Computed values

| Crystal | Space group | System | Theory | Remark | Substitution energy E<sub>sub</sub> [eV] |
|---|---|---|---|---|---|
| ZrTiPd | I4mm | Sc substituting for Ti, 1 in 9 | r²SCAN-L | doubtful: it includes the strain energy of another functional's geometry | -0.12 |